DFT results

bare 2×1-reconstructed diamond(100), dimers symmetric, following chlorine adsorption to 2.0 × 10¹⁴ cm⁻², in-plane supercell area: 1.01 nm2 / r2SCAN+rVV10 (remark: r2SCAN+rVV10's magnetism here may be an artefact) / mean Bader charge (added Cl bonded to 1 C) -0.22 e / mean Cl-C bond length (added Cl bonded to 1 C) 1.767 Å